In(NH3)(NH2)F2 in P21/c by r2SCAN+rVV10 => enthalpy of formation -1.11 eV atom⁻¹
orthorhombic ScPdGe in Pnma by DFT-r2SCAN => enthalpy of formation -0.96 eV atom⁻¹
orthorhombic BaSr<sub>2</sub>PbS<sub>4</sub> in Imma by r2SCAN+rVV10 => enthalpy of formation -2.01 eV atom⁻¹
orthorhombic RuIr<sub>2</sub> in Immm by DFT-r2SCAN => enthalpy of formation -0.04 eV atom⁻¹
rhombohedral Ce<sub>6</sub>PaS<sub>12</sub> in R-3 by r2SCAN+rVV10 => enthalpy of formation -2.25 eV atom⁻¹
La6CuAs2 in P-62m by r2SCAN+rVV10 => enthalpy of formation -0.80 eV atom⁻¹
monoclinic NaGdSiS<sub>4</sub> in P2<sub>1</sub> by DFT-r2SCAN => enthalpy of formation -1.55 eV atom⁻¹
monoclinic Sr<sub>3</sub>Ir<sub>2</sub>Sn<sub>4</sub> in C2/m by DFT-r2SCAN => enthalpy of formation -0.60 eV atom⁻¹
Mg11Mn2O13 in Immm by r2SCAN+U => enthalpy of formation -2.87 eV atom⁻¹
triclinic RbTaH<sub>2</sub>Cl<sub>8</sub> in P-1 by r2SCAN+rVV10 => enthalpy of formation -1.45 eV atom⁻¹
cubic Ca<sub>5</sub>Pd<sub>6</sub>Si<sub>6</sub> in Im-3m by DFT-r2SCAN => enthalpy of formation -0.84 eV atom⁻¹
Ra2CrH6 in Fm-3m by DFT-r2SCAN => enthalpy of formation -0.42 eV atom⁻¹
monoclinic C<sub>11</sub>H<sub>14</sub>N<sub>2</sub>O<sub>5</sub> in P2<sub>1</sub> by r2SCAN+rVV10 => enthalpy of formation -0.38 eV atom⁻¹
monoclinic CuGeS<sub>3</sub> in P2<sub>1</sub>/m by r2SCAN+rVV10 => enthalpy of formation -0.29 eV atom⁻¹
tetragonal LaRh<sub>2</sub>Bi<sub>2</sub> in P4/nmm by DFT-r2SCAN => enthalpy of formation -0.59 eV atom⁻¹
monoclinic RbIn(SO<sub>4</sub>)<sub>2</sub> in C2/m by DFT-r2SCAN => enthalpy of formation -1.76 eV atom⁻¹
rhombohedral AcCr<sub>3</sub>(BO<sub>3</sub>)<sub>4</sub> in R32 by r2SCAN+U => enthalpy of formation -2.75 eV atom⁻¹
Er2Zn17 in R-3m by DFT-r2SCAN => enthalpy of formation -0.27 eV atom⁻¹
MnIn2F5 in Pbcn by r2SCAN+U => enthalpy of formation -2.39 eV atom⁻¹
triclinic CaAgW<sub>2</sub>O<sub>8</sub> in P-1 by DFT-r2SCAN => enthalpy of formation -2.21 eV atom⁻¹
orthorhombic ScZn<sub>2</sub>In in Ama2 by DFT-r2SCAN => enthalpy of formation -0.30 eV atom⁻¹
orthorhombic NbRuPd<sub>2</sub> in Pmma by DFT-r2SCAN => enthalpy of formation -0.28 eV atom⁻¹
rhombohedral Li<sub>6</sub>Ir<sub>2</sub>Ge in R-3m by DFT-r2SCAN => enthalpy of formation -0.29 eV atom⁻¹
YRh2CuB in P4/mmm by DFT-r2SCAN => enthalpy of formation -0.61 eV atom⁻¹
orthorhombic LaY<sub>2</sub>Pd in Pnma by DFT-r2SCAN => enthalpy of formation -0.46 eV atom⁻¹
Cr3Si4 in I4/mmm by DFT-r2SCAN => enthalpy of formation -0.19 eV atom⁻¹
tetragonal TiNbCu in P4/nmm by DFT-r2SCAN => enthalpy of formation -0.07 eV atom⁻¹
tetragonal CrRhO<sub>4</sub> in I4<sub>1</sub>md by r2SCAN+U => enthalpy of formation -1.57 eV atom⁻¹
orthorhombic YNi<sub>3</sub>B in Imma by DFT-r2SCAN => enthalpy of formation -0.46 eV atom⁻¹
monoclinic Ra<sub>2</sub>VCl<sub>6</sub> in P2<sub>1</sub>/c by r2SCAN+U+rVV10 => enthalpy of formation -2.47 eV atom⁻¹
trigonal KZnRuCl<sub>6</sub> in P312 by r2SCAN+rVV10 => enthalpy of formation -1.34 eV atom⁻¹
Si3H in R-3m by r2SCAN+rVV10 => enthalpy of formation 0.04 eV atom⁻¹